Computed values

Cu Σ27(115) GB with interstitial C at site 1 (2× supercell) | r²SCAN | average segregation energy per defect: -0.967 eV | grain boundary energy per unit area: 0.338 J/m² | grain boundary excess volume: 0.292 Å | GB resistance-area product (RA): 0.392 fΩ m²
O-covered Pd(111) under a strain of +10% | HSE06 (our DFT code, free layers: 6, k points: 12, layers: 8) | oxygen adsorption energy (θ = 1/4 ML): -1.07 eV | Φ(1/4 ML) − Φ(clean): 0.58 eV
O_ads on Nb(110) covered with one monolayer of Ta | BEEF-vdW (VASP, free layers: 3, k points: 12, layers: 7) | oxygen adsorption energy (θ = 1/4 ML): -4.81 eV | ΔE_ads(O, 1/4 → 1/2 ML): -4.58 eV | differential O adsorption energy from 1/2 to 1 ML: -3.80 eV
Sb-doped a-Ti₀.₅₀Si₀.₅₀/Si contact (sample 10, dopant on Si site 1 in the film, coordination 1 Ti + 3 Si) | r2SCAN (our DFT code, on VASP's structure, k points: 4) | segregation energy with respect to a bulk site: -0.67 eV | n-SBH change: -0.071 eV
Σ7(123) rhodium grain boundary with hydrogen segregated to interstitial site 1 and sulfur to interstitial site 3, and with hydrogen replacing the host atom at the large-volume site and phosphorus the one at the small-volume site | r2SCAN (VASP, on a learned potential's structure, coarse mesh) | average segregation energy per defect: -0.91 eV
Ru (112̄3) grain boundary with O at interstitial site 2 | PET-MAD (a learned potential) | average segregation energy per defect: -1.75 eV | grain boundary excess volume: 0.418 Å
oxygen adlayer on an Os(0001) slab at +4% strain with the second metal layer replaced by Rh | BEEF-vdW (VASP, free layers: 2, k points: 12, layers: 7) | oxygen adsorption energy (θ = 1/4 ML): -3.01 eV
F hopping along Si³⁺-O-Si⁴⁺ at a Si(110)/SiO2 interface, model C (across 6: Si-O-Si 133°) with charge -1 | PET-MAD (a learned potential) | activation energy for migration: 1.78 eV